Simulation summary

Within GLLB-SC, a two-dimensional structure of Sn$_{3}$SO$_{6}$ (constrained to the Pb$_{3}$SO$_{6}$ lattice) is found to have an electron effective mass of 0.55 m₀.
Within r²SCAN, Sr$_{2}$SnTiO$_{6}$ (Fm$\bar{3}$m) (remark: doubtful: it includes the strain energy of another functional's geometry) is found to have a formation energy from the elements of -3.00 eV/atom.
TiMoN2 (P63/mmc) (+2% biaxial strain in the (0001) plane, other dimensions held) was studied in GGA-PBEsol, where its average distance from each atom to its closest neighbor equals 2.162 Å, its minimum first-shell distance around Ti equals 2.154 Å and its longest Ti–neighbour distance in the first coordination sphere equals 2.154 Å.
ZnGeN$_{2}$ (Ima2) was studied in PET-OMAD-S (machine-learned potential), where its frequency of the lowest Γ-point optical mode (negative values denote imaginary frequencies) equals -191.7 cm-1.
NiAl5 (C2/m) (+3% biaxial strain in the (001) plane) was studied in EAM (force field), where its atomic volume equals 15.2 Å³ per atom.
Within GGA-PBEsol, YScIn$_{2}$N$_{4}$ (R$\bar{3}$m) (uniaxially strained by -1.5% along [11$\bar{2}$0]) (remark: without LO-TO splitting) is found to have a maximum zone-center phonon frequency (no LO-TO splitting) of 586 cm-1.
Within Stillinger-Weber (force field), CdZn$_{2}$S$_{3}$ (Imm2) (ε$_{biax}$ = +1% in the (100) plane) is found to have an atomic volume of 21.6 Å³ per atom.
Within GW (G₀W₀@PBE), In2PAs (P-4m2) is found to have a theoretical band gap of 0.60 eV.
SrSc$_{2}$HfO$_{6}$ (P4/mmm) was studied in SevenNet-0 (machine-learned potential) (remark: without LO-TO splitting), where its maximum zone-center phonon frequency (no LO-TO splitting) equals 827 cm-1.
Within r²SCAN, HfMoO4F2 (Pmmm) is found to have a N(E) within ~0.2 eV of E$_{F}$ of 0.200 states/eV per atom.
Within HSE, sphalerite-type CdTe is found to have a theoretical band gap of 1.60 eV. When it is measured, the band gap is 1.5 eV (zinc blende).
Sc2AlN3 (C2/m) was studied in GLLB-SC, where its m$_{h}$* (harmonic average over directions) equals 0.452 m₀.
Within WC, h-TiAl$_{2}$ (uniaxially strained by +2.4% along [100]) is found to have a theoretical band gap of 0.00 eV.
Within EAM (force field), CsCl-type AuMg (+3.6% strain along [001], no Poisson relaxation) is found to have a frequency of the lowest Γ-point optical mode (negative values denote imaginary frequencies) of 233.7 cm-1.
Within GGA-PBEsol, ScInAl2N4 (I-4) is found to have an incompressibility of 169 GPa.
A two-dimensional structure of Pb$_{2}$SSe (+2% in-plane biaxial strain) was studied in DFT-LDA, where its electron affinity equals 3.46 eV.
Within r²SCAN, CdMnSe$_{2}$ (Cm) is found to have an electron effective mass of 0.18 m₀.
LiPd (Pm$\bar{3}$m) (constrained to the MgPd lattice) was studied in GGA-PBE, where its C44 equals 25.89 GPa and its Poisson's ratio (Voigt–Reuss–Hill average) equals 0.276.
Within SevenNet-l3i5 (machine-learned potential), SrZrNi$_{4}$Si$_{4}$ (P4mm) is found to have an atomic volume of 14.8 Å³ per atom.
InAlO$_{3}$ (P6$_{3}$/mmc) (ε$_{biax}$ = -1% in the (10$\bar{1}$0) plane) was studied in GGA-PBE, where its theoretical lowest direct band-gap energy E$_{dir}$ equals 2.548 eV.
InGa2Al2Sb5 (R3m) was studied in GGA-PBEsol, where its lattice parameter along the a axis equals 4.397 Å, its unit-cell edge length c equals 53.85 Å, its ρ equals 5.067 g cm⁻³, its average distance from each atom to its closest neighbor equals 2.671 Å, its minimum first-shell distance around In equals 2.755 Å and its longest In–neighbour distance in the first coordination sphere equals 2.814 Å.
Within GGA-PBEsol, GeSi$_{4}$ (R$\bar{3}$m) (strained +3.6% in shear between [11$\bar{2}$0] and [1$\bar{1}$00]) is found to have an elastic strain energy of 5.279 meV per atom and a shear stress σ$_{s}$ of 2.287 GPa.
orthorhombic SrH$_{2}$ was studied in GGA-PBEsol, where its theoretical band gap equals 2.86 eV.
Mg$_{2}$GaVP$_{4}$ (I$\bar{4}$) (+2% equibiaxial strain in (100), other strain components zero) was studied in r²SCAN, where its theoretical lowest direct band-gap energy E$_{dir}$ equals 0.654 eV.